DFT results

crystal; system; theory; remark; ΔE vs. polar Pca21 film [meV per formula unit]
(Y, Nb):ZrO2, antipolar orthorhombic Pbca, Y/(all cations) = 6.25%, Nb/(all cations) = 6.25%; coherent with the (001) plane of the polar phase at +2% biaxial strain, in its own most stable orientation, one SQS supercell (Zr28Y2Nb2O64); DFT (LDA); not checked against measurements; -19.2
antipolar orthorhombic (Pbca) ZrO2 with Lu on 6.25% of the cation sites and compensating vacancies on 1.56% of the O sites; clamped to the polar phase's (001) plane at +2% biaxial strain, in its own lowest orientation, one quasi-random Zr30Lu2O63 cell; DFT-r2SCAN; not checked against measurements; -13.2
HfO2 in the tetragonal P42/nmc structure with Gd replacing 6.25% of the cations, charge-balanced by vacancies on 1.56% of the O sites; coherent with the (111) plane of the polar phase at +3% biaxial strain, in its own most stable orientation, one SQS supercell (Hf30Gd2O63); DFT (LDA); "the same calculation in r2SCAN+rVV10 missed its lab check; the tetragonal cell is distorted, and is tetragonal only on average"; -15.9